ωB97X-D3(BJ) run on the reactant complex of the gas-phase abstraction MoO2F2 + SiCl3 → MoO2F + SiCl3F, doublet finished: Mo-F distance (bond that the reaction breaks) = 1.87 Å, Mo-F Mayer bond order (bond that the reaction breaks) = 0.80, Si-F distance (bond that the reaction forms) = 2.94 Å, Si-F Mayer bond order (bond that the reaction forms) = 0.00